At the DFT-PBE level, In<sub>6</sub>BAs<sub>7</sub> (#160) shows a formation enthalpy of -0.05 eV per atom.
At the DFT-PBE level, AuCu<sub>2</sub> (#227) shows a formation enthalpy of 0.02 eV per atom.
At the DFT (LDA) level, Ta<sub>2</sub>NbP<sub>3</sub> (#187) (remark: doubtful: it includes the strain energy of another functional's geometry) shows a formation enthalpy of -1.04 eV per atom.
According to DFT (LDA), Ta<sub>2</sub>NbPN<sub>2</sub> (#6) (remark: doubtful: it includes the strain energy of another functional's geometry) has a formation enthalpy of -1.26 eV per atom.